LiNpMo2O8 (C2) by r²SCAN+U => O 2p orbital occupancy per atom 4.8, occupied O 2p band centre relative to the VBM -4.72 eV
K₆ZnP₅ (Pmmn, No. 59) by r²SCAN+rVV10 => K 3p orbital occupancy per atom 6.0, DOS-weighted average of E − EF over occupied K 3p states -15.08 eV, Zn 3d orbital occupancy per atom 10, DOS-weighted average of E − EF over occupied Zn 3d states -7.24 eV, P 3p orbital occupancy per atom 4.2, DOS-weighted average of E − EF over occupied P 3p states -2.63 eV
Ni8AlB2 (C2/m) by r2SCAN => Ni 3d orbital occupancy per atom 8.8, DOS-weighted average of E − EF over occupied Ni 3d states -2.00 eV, Al 3p orbital occupancy per atom 2.5, DOS-weighted average of E − EF over occupied Al 3p states -3.91 eV, B 2p orbital occupancy per atom 2.8, DOS-weighted average of E − EF over occupied B 2p states -4.64 eV
Y₄MnSe₇ (Cm, No. 8) by r²SCAN+rVV10 => Y 4d orbital occupancy per atom 1.8, Mn 3d orbital occupancy per atom 5.3, occupied Mn 3d band centre relative to the VBM -2.78 eV, Se 4p orbital occupancy per atom 4.8, occupied Se 4p band centre relative to the VBM -2.43 eV
ScNi₂Cu₃ (P6/mmm, No. 191) by r2SCAN => Sc 3d orbital occupancy per atom 1.8, DOS-weighted average of E − EF over occupied Sc 3d states -2.47 eV, Ni 3d orbital occupancy per atom 9.0, DOS-weighted average of E − EF over occupied Ni 3d states -1.67 eV, Cu 3d orbital occupancy per atom 9.7, DOS-weighted average of E − EF over occupied Cu 3d states -3.34 eV
La4Sb2AsN2 (C2/m) by r²SCAN+rVV10 => Sb 5p orbital occupancy per atom 3.6, DOS-weighted average of E − EF over occupied Sb 5p states -1.85 eV, As 4s orbital occupancy per atom 1.5, DOS-weighted average of E − EF over occupied As 4s states -9.20 eV, As 4p orbital occupancy per atom 3.8, DOS-weighted average of E − EF over occupied As 4p states -1.20 eV
Na₃Sc₃PuS₈ (R3̄m, No. 166) by r2SCAN => Sc 3d orbital occupancy per atom 1.6, Pu 6d orbital occupancy per atom 2.5, Pu 5f orbital occupancy per atom 5.1, occupied Pu 5f band centre relative to the VBM -1.21 eV, S 3p orbital occupancy per atom 4.8, occupied S 3p band centre relative to the VBM -2.20 eV
Sc₂HfRh₅B₂ (P4/mbm, No. 127) by r2SCAN => B 2p orbital occupancy per atom 2.5, DOS-weighted average of E − EF over occupied B 2p states -4.54 eV